Computed values

| Compound | Symmetry | Case | Theory | Surface energy per unit area [J/m^2] |
|---|---|---|---|---|
| Cu₄B₄TeSe₇ | P1 | (201̄) surface plane | r2SCAN | 0.32 |